Formula, System, Method, Remark, Result
In-Ga-O in the amorphous phase (In:Ga at. ratio 1:5), "O atom (bonded to 1 In and 2 Ga at 1.83 to 2.07 Å), defect-free, quenched sample 6", HSE06 on r²SCAN geometries, such values missed their lab check; a learned potential made the glass, quadrupole coupling C_Q of ¹⁷O 4.76 MHz
amorphous InGaZnO_x (In/Ga/Zn molar ratio 2/1/3), "O atom (bonded to 1 In and 2 Zn; 2.97 Å from the defect) at an O vacancy holding one H (charge +1; as H on metal; the missing O was bonded to 1 Ga and 3 Zn; nearest metals Zn at 1.8 Å, Zn at 2.0 Å, Zn at 2.3 Å, Ga at 2.9 Å and Zn at 3.4 Å)", LAK on r²SCAN geometries, such values missed their lab check; a learned potential made the glass, quadrupole coupling C_Q of ¹⁷O 5.05 MHz
amorphous InGaZnO_x (In/Ga/Zn molar ratio 4/1/1), "O atom (bonded to 3 In; 2.84 Å from the defect) at an O vacancy (charge 0; the missing O was bonded to 4 In; nearest metals In at 1.6 Å, In at 1.9 Å, In at 2.0 Å, In at 2.7 Å and In at 3.6 Å)", LAK on r²SCAN geometries, such values missed their lab check; a learned potential made the glass, quadrupole coupling C_Q of ¹⁷O 3.92 MHz
amorphous Ga-Zn oxide (Ga:Zn = 5:1), "O atom (bonded to 3 Ga; 2.96 Å from the defect) at an O vacancy (charge +2; the missing O was bonded to 3 Ga and 1 Zn; nearest metals Ga at 1.9 Å, Ga at 2.3 Å, Zn at 2.5 Å, Ga at 2.8 Å and Ga at 3.0 Å)", HSE06 on r²SCAN geometries, such values missed their lab check; a learned potential made the glass; includes a lasting rearrangement of the glass, quadrupole coupling C_Q of ¹⁷O 6.12 MHz
amorphous In-Zn oxide (In:Zn = 1:2), "O atom (bonded to 1 In and 3 Zn at 1.95 to 2.12 Å), defect-free, quenched sample 3", r²SCAN, such values missed their lab check; a learned potential made the glass, quadrupole coupling C_Q of ¹⁷O -2.17 MHz; field-gradient asymmetry η 0.52
amorphous InGaZnO_x (In/Ga/Zn molar ratio 2/1/1), "O atom (bonded to 3 In and 1 Zn at 1.87 to 2.42 Å), defect-free, quenched sample 8", HSE06 on r²SCAN geometries, such values missed their lab check; a learned potential made the glass, quadrupole coupling C_Q of ¹⁷O 2.54 MHz
Ga-Zn-O in the amorphous phase (Ga:Zn at. ratio 2:1), "O atom (bonded to 2 Ga and 1 Zn at 1.82 to 1.99 Å) (the lower in coupling of 2 such), defect-free, quenched sample 6", r²SCAN, "such values missed their lab check; a learned potential made the glass; the sign means little, as η is near 1", quadrupole coupling C_Q of ¹⁷O 5.30 MHz; field-gradient asymmetry η 0.90
amorphous In2O3 (a-In2O3), "O atom (bonded to 4 In; 2.96 Å from the defect) at interstitial H (charge -1; as H on metal; nearest metals In at 1.9 Å, In at 2.0 Å, In at 2.8 Å, In at 3.0 Å and In at 3.3 Å)", HSE06 on r²SCAN geometries, such values missed their lab check; a learned potential made the glass; usually not the lowest form at this charge, quadrupole coupling C_Q of ¹⁷O 3.05 MHz
amorphous InGaZnO_x (In/Ga/Zn molar ratio 4/2/3), "O atom (bonded to 1 In and 3 Ga; 2.80 Å from the defect) at an O vacancy with one H 2.8 Å away (charge -1; as H on metal; the missing O was bonded to 3 In; the metals nearest to the vacant site are In at 1.9 Å, In at 2.0 Å, In at 2.5 Å, In at 3.1 Å and In at 3.2 Å)", r²SCAN, "such values missed their lab check; a learned potential made the glass; metals trap two of the electrons, and in HSE06 such forms are almost never as stable as charge +1", quadrupole coupling C_Q of ¹⁷O -3.58 MHz; field-gradient asymmetry η 0.41
amorphous InGaZnO_x (In/Ga/Zn molar ratio 1/4/1), "O atom (bonded to 1 In and 2 Ga; 2.55 Å from the defect) at an O vacancy holding one H (charge -1; as H on metal; the missing O was bonded to 3 Ga; nearest metals Ga at 1.7 Å, Ga at 1.7 Å, Ga at 1.7 Å, Ga at 3.5 Å and Ga at 3.7 Å)", HSE06 on r²SCAN geometries, "such values missed their lab check; a learned potential made the glass; metals trap two of the electrons, and in HSE06 such forms are almost never as stable as charge +1", quadrupole coupling C_Q of ¹⁷O 6.67 MHz
amorphous Ga2O3 (a-Ga2O3), "O atom (bonded to 3 Ga at 1.86 to 2.00 Å), defect-free, quenched sample 7", r²SCAN, such values missed their lab check; a learned potential made the glass, quadrupole coupling C_Q of ¹⁷O 6.30 MHz; field-gradient asymmetry η 0.49
In-Ga-O in the amorphous phase (In:Ga at. ratio 3:1), "O atom (bonded to 3 In; 2.76 Å from the defect) at interstitial H (charge +1; as a hydroxyl; nearest metals In at 2.4 Å, In at 2.4 Å, In at 2.8 Å, In at 2.9 Å and In at 2.9 Å)", HSE06 on r²SCAN geometries, such values missed their lab check; a learned potential made the glass, quadrupole coupling C_Q of ¹⁷O 3.46 MHz
amorphous In-Zn oxide (In:Zn = 2:1), "O atom (bonded to 3 In and 1 Zn; 3.13 Å from the defect) at an O vacancy with one H 3.3 Å away (charge -1; as H on metal; the missing O was bonded to 3 In and 1 Zn; the metals nearest to the vacant site are In at 1.8 Å, In at 1.9 Å, In at 2.0 Å, In at 3.4 Å and In at 3.5 Å)", HSE06 on r²SCAN geometries, "such values missed their lab check; a learned potential made the glass; metals trap two of the electrons, and in HSE06 such forms are almost never as stable as charge +1; the sign means little, as η is near 1", quadrupole coupling C_Q of ¹⁷O -3.11 MHz
amorphous InGaZnO_x (In/Ga/Zn molar ratio 1/3/2), "O atom (bonded to 2 Ga and 1 Zn at 1.80 to 1.98 Å), defect-free, quenched sample 6", HSE06 on r²SCAN geometries, such values missed their lab check; a learned potential made the glass, quadrupole coupling C_Q of ¹⁷O 4.11 MHz
In-Zn-O in the amorphous phase (In:Zn at. ratio 5:1), "O atom (bonded to 3 In at 2.06 to 2.15 Å), defect-free, quenched sample 7", r²SCAN, such values missed their lab check; a learned potential made the glass, quadrupole coupling C_Q of ¹⁷O 5.26 MHz; field-gradient asymmetry η 0.47
In-Zn-O in the amorphous phase (In:Zn at. ratio 1:5), "O atom (bonded to 1 In and 3 Zn; 3.00 Å from the defect) at interstitial H (charge -1; as H on metal; nearest metals Zn at 1.6 Å, Zn at 1.6 Å, Zn at 2.6 Å, Zn at 2.7 Å and Zn at 2.9 Å)", LAK on r²SCAN geometries, "such values missed their lab check; a learned potential made the glass; the structure isn't a minimum in HSE06; usually not the lowest form at this charge; includes a lasting rearrangement of the glass; the sign means little, as η is near 1", quadrupole coupling C_Q of ¹⁷O -0.83 MHz
amorphous InGaZnO_x (In/Ga/Zn molar ratio 3/2/1), "O atom (bonded to 2 In, 1 Ga and 1 Zn; 3.68 Å from the defect) at interstitial H (charge +1; as a hydroxyl; nearest metals Zn at 2.4 Å, In at 2.5 Å, Zn at 2.5 Å, Ga at 2.6 Å and Zn at 2.7 Å)", HSE06 on r²SCAN geometries, "such values missed their lab check; a learned potential made the glass; the sign means little, as η is near 1", quadrupole coupling C_Q of ¹⁷O 2.04 MHz
In-Ga-O in the amorphous phase (In:Ga at. ratio 2:1), "O atom (bonded to 2 In and 2 Ga; 3.44 Å from the defect) at an O vacancy holding one H (charge -1; as H on metal; the missing O was bonded to 3 In and 1 Ga; nearest metals In at 1.9 Å, Ga at 2.1 Å, In at 2.1 Å, In at 2.6 Å and In at 3.3 Å)", r²SCAN, "such values missed their lab check; a learned potential made the glass; the structure isn't a minimum in HSE06; it may ionize in a larger cell; metals trap two of the electrons, and in HSE06 such forms are almost never as stable as charge +1", quadrupole coupling C_Q of ¹⁷O 4.99 MHz; field-gradient asymmetry η 0.47
amorphous In-Ga-Zn oxide (In:Ga:Zn = 2:3:1), "O atom (bonded to 1 In and 2 Zn at 1.92 to 2.02 Å), defect-free, quenched sample 4", r²SCAN, such values missed their lab check; a learned potential made the glass, quadrupole coupling C_Q of ¹⁷O 4.40 MHz; field-gradient asymmetry η 0.12
amorphous In-Ga-Zn oxide (In:Ga:Zn = 1:1:2), "O atom (of a hydroxyl; neighbours Zn at 1.94 Å (which has 4 O), Zn at 2.07 Å (4 O), In at 2.30 Å (6 O); H at 0.985 Å; 0.99 Å from the defect) at an O vacancy holding two H (charge +2; as one H on metal and a hydroxyl; the missing O was bonded to 2 In and 2 Zn; nearest metals Zn at 1.9 Å, In at 2.2 Å, In at 2.5 Å, Zn at 2.6 Å and Ga at 3.3 Å)", LAK on r²SCAN geometries, such values missed their lab check; a learned potential made the glass, quadrupole coupling C_Q of ¹⁷O -4.84 MHz; field-gradient asymmetry η 0.38
Ga-Zn-O in the amorphous phase (Ga:Zn at. ratio 1:5), "O atom (bonded to 1 Ga and 3 Zn at 1.87 to 2.14 Å), defect-free, quenched sample 5", HSE06 on r²SCAN geometries, such values missed their lab check; a learned potential made the glass, quadrupole coupling C_Q of ¹⁷O 2.37 MHz
amorphous InGaZnO_x (In/Ga/Zn molar ratio 5/1/6), "O atom (bonded to 3 In; 3.02 Å from the defect) at an O vacancy (charge +2; the missing O was bonded to 1 In and 2 Zn; nearest metals In at 2.2 Å, Zn at 2.7 Å, Zn at 2.8 Å, Zn at 2.8 Å and Zn at 3.0 Å)", LAK on r²SCAN geometries, such values missed their lab check; a learned potential made the glass; includes a lasting rearrangement of the glass, quadrupole coupling C_Q of ¹⁷O 4.84 MHz
In-Ga-O in the amorphous phase (In:Ga at. ratio 1:1), "O atom (bonded to 2 In and 2 Ga; to 2 In and 1 Ga without the defect; 2.83 Å from the defect) at an O vacancy with one H 2.4 Å away (charge -1; as H on metal; the missing O was bonded to 1 In and 2 Ga; the metals nearest to the vacant site are Ga at 1.3 Å, In at 1.9 Å, Ga at 2.2 Å, Ga at 3.6 Å and In at 3.6 Å)", LAK on r²SCAN geometries, "such values missed their lab check; a learned potential made the glass; metals trap two of the electrons, and in HSE06 such forms are almost never as stable as charge +1", quadrupole coupling C_Q of ¹⁷O 4.14 MHz
amorphous InGaZnO_x (In/Ga/Zn molar ratio 1/3/6), "O atom (bonded to 1 Ga and 2 Zn at 1.83 to 1.98 Å), defect-free, quenched sample 5", r²SCAN, "such values missed their lab check; a learned potential made the glass; the sign means little, as η is near 1", quadrupole coupling C_Q of ¹⁷O 4.91 MHz; field-gradient asymmetry η 0.91